| crystal | symmetry | system | theory | calculated band gap [eV] |
|---|---|---|---|---|
| Sn4GeSSe9 | Cm | sheet, 2 layers | HSE06+D3(BJ) | 1.11 |
| CaZn2GaAl | I-4m2 | (100) surface, 6.1 Å film | DFT-LDA | 0.00 |
| zircon gadolinium orthovanadate | - | - | HSE06 hybrid DFT | 4.46 |
| Ag$_2$LaMg(10$\bar{1}$0) | P6$_3$/mmc | 12.5 Å thick layer | HSE06 hybrid DFT | 0.00 |
| Ni$_4$PtSc$_5$ | P4/mmm | - | HISS | 0.00 |
| BiK$_2$SbS$_2$Se$_2$ | Cm | - | HSE06 hybrid DFT | 1.54 |
| AlIr$_4$ | - | slab model of the (100) surface, ~9 Å thick ({310} of the parent cubic lattice), outermost Ir replaced by Pt | HSE06 hybrid DFT | 0.00 |
| ordered Hg$_{0.4}$Zn$_{0.6}$Se$_{0.4}$S$_{0.4}$Te$_{0.2}$ | Pm | - | HSE06 hybrid DFT | 0.67 |
| Cu6Zn | R-3 | - | r2SCAN meta-GGA | 0.00 |
| Sn$_3$Ni$_3$Au(010) | Cm | 10.0 Å thick layer | HSE06 hybrid DFT | 0.00 |
| ordered In$_{0.5}$Al$_{0.5}$P$_{0.25}$As$_{0.75}$ | P$\bar{4}$m2 | - | WC | 0.92 |
| Cu2Ni3Sn2 | Cm | - | HSE06 hybrid DFT | 0.00 |